DFT results

Crystal & Symmetry & Case & Functional & Remark & Result \\
\hline
amorphous mixed oxide of indium, gallium and zinc in the atomic proportions 2:1:2 & - & O atom (bonded to 2 In and 1 Ga; to 2 In, 1 Ga and 1 Zn without the defect; 2.76 Å from the defect) at an O vacancy (charge 0; the missing O was bonded to 3 In and 1 Ga; nearest metals Ga at 1.8 Å, In at 2.0 Å, In at 2.4 Å, In at 2.5 Å and Ga at 3.5 Å) & DFT (r2SCAN) & such values missed their lab check; a learned potential made the glass & C_Q (e²qQ/h) of ¹⁷O 3.48 MHz; EFG tensor asymmetry 0.73 \\
Si–N bond cleavage by HF together with H3O⁺ in the silicon nitride cluster model Si(NHSiH3)(NH2)2-NH2 in aqueous solution & - & associative mechanism, not the lowest pathway located, 3 additional explicit waters, preformed etchant complex at 1 mol/L & LC-ωPBE-D3(BJ)/SMD//B3LYP-D4 & this method missed its lab check; ωB97M-V's Si-N barriers are far below those from measured etch rates & Gibbs free energy barrier at 25 °C (largest rise from the reactants or any preceding minimum) 37.8 kJ mol⁻¹ \\
m-Hf0.5Zr0.5O2 (100) slab in vacuum (P21/c, 6 cation layers) & - & alternating Hf/Zr layers, coverage of 1 HCl per 27 Å² surface cell on each side & PBEsol on r2SCAN+rVV10 geometries & not checked against measurements & surface energy per unit area (mean of both faces, relative to the crystal and free HCl at 0 K) 0.62 J/m²; relative energy ΔE taking the bulk m-phase (P21/c) and isolated HCl at 0 K as zero 175.8 meV per cation; reaction energy per HCl taken up by the bare film (negative if exothermic) -1.851 eV \\
hydroxylated wurtzite ZnO(0001), OH_br density = 5.6 nm⁻² (br = bridging) & - & reaction O-H* + O-GaEt2* → (O)2GaEt* + C2H6 (later ligand exchange; following O-H* + GaEt3 → O-GaEt2* + C2H6; the grafted Ga is bonded to one O and one OH of the surface), cell cross-section 1.08 nm² parallel to the surface & r2SCAN+rVV10 & not checked against measurements; may be largely strain; the polar slab has an unscreened field & net reaction energy to the desorbed, separated products 0.79 eV; ΔE(ads. products), pre-desorption reaction energy 0.42 eV; desorption energy E_des (gaseous product) 0.37 eV \\
amorphous phase of InGaZnO4 (270 K/ps quench) & - & Zn atom (bonded to 5 O at 1.99 to 2.21 Å), undefected host, quenched structure no. 2 & LAK on r2SCAN geometries & such values missed their lab check; a learned potential made the glass & ⁶⁷Zn quadrupolar coupling constant C_Q -19.1 MHz \\
diamond cubic Si & - & defect pair of a lattice vacancy and a substitutional selenium dopant, charge +1, spin 1/2, about Cs symmetry, nucleus: Si with 4 Si at 2.36 Å, 3.81 Å from the atom with the most spin & hybrid DFT (HSE06) & the isotropic part lacks core polarization & isotropic hyperfine constant a(²⁹Si) -25.4 MHz; ²⁹Si anisotropic hyperfine parameter b (with A∥ = a + 2b) -4.78 MHz \\
amorphous mixed oxide of indium, gallium and zinc in the atomic proportions 5:1:6 & - & O atom (bonded to 1 In and 3 Zn at 2.00 to 2.11 Å), undefected host, quenched structure no. 2 & DFT (r2SCAN) & such values missed their lab check; a learned potential made the glass & C_Q (e²qQ/h) of ¹⁷O -3.40 MHz; EFG tensor asymmetry 0.28 \\
ordered PbZr0.5Ti0.5O3 & R3m & nitrogen at an interstitial site & DD-RSH-CAM & - & d_min(N–O), q = +3 1.24 Å; d_min(N–O), q = 0 1.32 Å; d_min(N–O), q = -1 1.43 Å \\
pristine Cu(111) & - & RuO4 adsorbed on a full inhibitor layer of pivalic acid (bound by tBuCOOH → C5H9O2* + ½ H2; 3.4 per nm²), surface cell area 1.48 nm², p = 10 Pa & transition-state theory on optB88-vdW//r2SCAN+rVV10 & not checked against measurements; the inhibitors move aside, over an unknown barrier; with estimated vibrations & log10 of the equilibrium fractional coverage of the molecular (non-dissociated) precursor state at 250 °C, ignoring its reactions 0.0 \\
ionizing collision of an electron with a free InClBr2 molecule producing InBr2 + Cl⁺ + 2e & - & - & CCSD(T)//ωB97X-D3(BJ) & not checked against measurements & thermodynamic threshold (T = 0 K) 16.54 eV \\
acid hydrolysis of the Ga–As bond in the GaAs cluster model Ga(OH)2(H2O)-AsH2 by aqueous H3O⁺ & - & no further explicit waters, etchant at 1 mol/L, hydrolysis & r2SCAN-D4/SMD//B3LYP-D4 & this method missed its lab check; the change with temperature is unreliable; the metal has fewer neighbors than in many solids, so may react far more easily than its film; the metal may hold too few waters; with so few waters the separated reactants lie too high, so the etchant seems too reactive; ωB97M-V's barriers on metals are below measured ones & log10 of the Eyring rate constant per bond (s⁻¹) at 80 °C and 1 M etchant 3.1; log10 of the Eyring rate constant per bond (s⁻¹) at 160 °C and 1 M etchant 5.0 \\
Pca2_1 Hf0.5Zr0.5O2:(La,Al) with 6.25% La and 6.25% Al on the cation sublattice and 3.12% charge-compensating V_O on the O sublattice & - & cell and ions relaxed to zero stress, single Hf14Zr14La2Al2O62 SQS cell & hybrid DFT (HSE06) & the polar phase is strongly distorted & orientationally averaged static dielectric constant, clamped cell 27.8; clamped static relative permittivity along a (long axis) 20.5; clamped static relative permittivity along b 27.0; static k value along the polar c axis at fixed strain 35.8 \\
Cr interstitial inside the layer of free-standing monolayer 2H-WSe2 & - & - & hybrid DFT (HSE06) & the same atoms are lower as another defect; a hybrid suits the metal reservoir poorly; not checked against measurements & E_form (neutral, bcc Cr reference) 4.49 eV \\
pristine Mo(110) & - & reaction Ru(tmm)(CO)3 → Ru(tmm)(CO)2* + CO* (Ru(tmm)(CO)3 = tricarbonyl(trimethylenemethane)ruthenium) at a full inhibitor layer of bis(dimethylamino)dimethylsilane (bound by SiMe2(NMe2)2 → SiC6H17N2* + ½ H2; 2.0 per nm²), surface cell area 1.54 nm², p = 10 Pa & transition-state theory on r2SCAN+rVV10 & not checked against measurements; from a constrained structure, not a true saddle; the inhibitors move aside, over an unknown barrier; the rate leaves out the wait in a deeper state, so may be far too fast; the top may be a constrained point on the way into the layer; with estimated vibrations & log10(r_net / s⁻¹) per site at 150 °C, competing reactions neglected 1.7; log10(r_net / s⁻¹) per site at 250 °C, competing reactions neglected 0.8; log10(r_net / s⁻¹) per site at 350 °C, competing reactions neglected 0.3 \\
monoclinic HfO2(001)/amorphous SiO2 stack & - & O atom (bonded to 2 Si at 1.63 Å with an angle of 135°; 4.0 Å from the defect's centre; 4.5 Å into the amorphous SiO2 from the interface) at interstitial H (charge +1; 6.7 Å into the amorphous SiO2 from the interface) in a stack & HSE06 ΔSCF & atoms' shifts narrowly missed their lab check; one small model of the interface; includes this model's interface dipole & O 1s core-level shift relative to the mean binding energy inside the defect-free monoclinic HfO2 2.73 eV \\
atomic Al adsorbed on Al-terminated Al3Ti(110) & - & - & r2SCAN+rVV10//rev-vdW-DF2 & the same calculation in rev-vdW-DF2 missed its lab check & formation energy referenced to solid Al 0.07 eV \\
elementary step Mo(CO)4* → Mo(CO)3* + CO* over the Si termination of hexagonal MoSi2(10-11) & - & - & optB88-vdW//rev-vdW-DF2 & the same calculation in rev-vdW-DF2 missed its lab check & forward activation barrier from the adsorbed reactant 0.52 eV \\
In1 Sb1 & F-43m & (111) CTB, twin of rotation type, equibiaxial in-plane tensile strain of 2% & HSE06 on r2SCAN geometries & the cell has little or no gap & electron potential-energy step across the fault, towards the cation face 0.007 eV \\
fluorine incorporated in place of oxygen in an amorphous In-Zn-O network (In-to-Zn ratio of 1 to 2) & - & O site, d(O–Zn) = 2.02, 2.04 Å and d(O–In) = 2.09, 2.16 Å in the defect-free cell, EF = E_CBM, chemical potentials from ½F2 and ½O2 & HSE06 (relaxed in HSE06) & a learned potential made the glass; not checked against measurements; one site in one model & charged-state formation energy (q = +1) -1.46 eV \\
reaction of the silicon oxynitride model cluster Si(NH2)2(OH)-OSiH3 with aqueous F⁻ to break the Si–O bond & - & associative attack at 1 molar etchant, with 3 more water molecules included explicitly & r2SCAN-D4/SMD//B3LYP-D4 & this method missed its lab check & ΔG(separated reactants → reactant complex) at 25 °C 14.6 kJ mol⁻¹; free energy of the Si–F bond-forming transition state TS1 relative to the isolated reactants at 25 °C 49.6 kJ mol⁻¹; G_rel of the intermediate (adduct, 25 °C, separated reactants as reference) 21.6 kJ mol⁻¹; Gibbs energy of the Si–O cleavage transition state (TS2) at 25 °C measured from the reactants at infinite separation 56.2 kJ mol⁻¹; Gibbs free energy of the product complex relative to the separated reactants at 25 °C 2.4 kJ mol⁻¹ \\
substitutional Ga at the Ni site 0.3 Å below the Ni/Si-terminated NiSi(111) surface & - & lattice parameters b < a < c, Ga moves off the lattice site on relaxation & r2SCAN+rVV10 on rescaled rev-vdW-DF2 geometries & the same calculation in rev-vdW-DF2 missed its lab check on pure metals & substitution energy of Ga for Ni (Ga referenced to gas-phase GaH3 minus 3/2 H2, Ni to ferromagnetic bulk Ni) -0.73 eV; segregation energy E_seg with respect to the same type of site at a depth of 4.0 Å (negative if this site is favoured) -1.61 eV \\
monoclinic HfO2 & P21/c & phosphorus atom occupying an oxygen lattice site, at the O site with 4 Hf neighbors (average distance 2.20 Å), spin moment 0 μB in the +3 charge state and 1 μB in the +2 charge state, with the +2 charge state in a metastable structure & DFT (r2SCAN) & it has rearranged away from the named sites; one charge is never the lowest (negative U); such energies were too low in their lab check & vertical absorption energy for exciting an electron from the defect at charge +2 to the conduction band 2.02 eV \\
hydroxylated bixbyite Y2O3(111) with 3.1 bridging OH/nm² & - & reaction O-H* + HfCl4 → O-HfCl3* + HCl (first ligand exchange), cell cross-section 1.94 nm² parallel to the surface & r2SCAN+rVV10 & this method missed its lab check on barriers; a barrierless path may exist; a lower path may exist; other bonds change too; the saddle may be that of another motion & activation energy of the reverse reaction starting from the adsorbed products 0.10 eV; overall kinetic barrier for reaction and desorption (largest cumulative climb between any state and a later one) 1.99 eV \\
gaseous CF2ICFI & - & - & ωB97M-V//ωB97X-D3(BJ) & not checked against measurements & adiabatic ionization energy 8.10 eV \\